## Ta₂MnFeIr₂Al₂ [P4̄m2]
HSE12 results
magnetization M: 0.13 μB/atom

## Cr2InTaO6 [R3]
PBEsol+SOC results
magnetization M: 0.20 μB/atom

## Ba₂RuCdO₆ [Fm3̄m], on the lattice of Ba2RuZnO6
r2SCAN meta-GGA results
magnetization M: 0.20 μB/atom

## zinc-blende MnTe, +1.5% biaxial strain in the (111) plane, other dimensions held
GGA-PBEsol results
magnetization M: 2.46 μB/atom

## NpCuAsO [P4/nmm]
PBEsol+SOC results
magnetization M: 0.68 μB/atom

## Ni₆IrCo [P4/mmm]
r²SCAN-L results
magnetization M: 0.83 μB/atom

## ScMnAsO [P4/nmm], spins up-up-down-down
r2SCAN meta-GGA results
magnetization M: 0.00 μB/atom

## Mo4GaTe4Se4 [F-43m], -0.75% biaxial strain in the (001) plane
HSE06 hybrid DFT results
magnetization M: 0.08 μB/atom

## Mn₃NbFe₂ [P4/mmm]
r2SCAN meta-GGA results
magnetization M: 2.30 μB/atom

## Fe₅Si [P3̄m1], -1% biaxial strain in the (0001) plane
DFT-LDA results
magnetization M: 1.40 μB/atom

## TiCoGe [P6̄2m], at 10 GPa
DFT-LDA results
magnetization M: 0.00 μB/atom

## Sc₂NiAlO₆ [R3]
HSE12s results
magnetization M: 0.10 μB/atom

## MnCoAl₄O₈ [F4̄3m]
HSE06 hybrid DFT results
remark: not the ground state
magnetization M: 0.57 μB/atom

## Co₂Cu₃Ni₃ [Pm]
r2SCAN meta-GGA results
magnetization M: 0.69 μB/atom

## InSnCrCl₆ [P3]
DD-RSH-CAM results
magnetization M: 0.33 μB/atom

## NbCo₅PtAl [Amm2]
DFT-LDA results
magnetization M: 0.52 μB/atom